DFT results

## Co9Ru9InGaAl16 (Pmmm)
r2SCAN meta-GGA results
calculated density: 7.53 g/cm^3
formation energy with respect to competing phases: 30 meV per atom
cohesive energy (E_coh): 5.07 eV atom⁻¹
total density of states (TDOS) at E_F: 0.28 per eV per atom

## TiBeSi (P63/mmc)
r2SCAN meta-GGA results
calculated density: 3.74 g/cm^3
formation energy with respect to competing phases: 35 meV per atom
cohesive energy (E_coh): 4.93 eV atom⁻¹
total density of states (TDOS) at E_F: 0.24 per eV per atom

## WTi2O7 (C2/m)
r2SCAN+U results
calculated density: 5.12 g/cm^3

## Mg12TeS11 (Cmmm)
r2SCAN meta-GGA results
calculated density: 2.91 g/cm^3
cohesive energy (E_coh): 3.89 eV atom⁻¹